DFT results

formula & space group & case & functional & result \\
\hline
LiO$_2$Cl & P4$_2$/ncm & 2D form, 2 layers thick & HSE06+D3 & average nearest-neighbor distance 1.654 Å; thickness d from the bottommost to the topmost atom 9.077 Å; average spacing between neighboring layers 5.279 Å \\
SrMg$_2$Cu$_2$Sn$_2$ & R-3m & (10-11) facet, d$_{slab}$ = 11.5 Å & DFT (r2SCAN) & average nearest-neighbor distance 2.764 Å; height difference between the highest and lowest nuclei in the film 10.69 Å; minimum interatomic distance 2.501 Å \\